Calculated properties

LaTi<sub>3</sub>Si<sub>4</sub> (Pm, #6) by PBE => heat of formation -0.53 eV/atom
TaNbWSe5S (Cm) by LDA (remark: doubtful: it includes the strain energy of another functional's geometry) => heat of formation -0.84 eV/atom
A15 Nb<sub>3</sub>Au by LDA => heat of formation -0.15 eV/atom
tetragonal WO<sub>3</sub> (P4/ncc, #130) by r²SCAN => heat of formation -2.31 eV/atom; vs expt.: WO3 (P21/c): formation enthalpy = -200.84 kcal/mol (298 K, yellow form)
InAlO<sub>3</sub> (R32, #155) by SevenNet-0 (machine-learned potential) => heat of formation -2.23 eV/atom
perovskite NaSbO3 (Pnma) by PBE => heat of formation -1.56 eV/atom
TiSiC2 (R3m) by PBE => heat of formation -0.10 eV/atom
IrCu<sub>5</sub>Al<sub>4</sub> (C2/m, #12) by PBE (remark: doubtful: it includes the strain energy of another functional's geometry) => heat of formation -0.22 eV/atom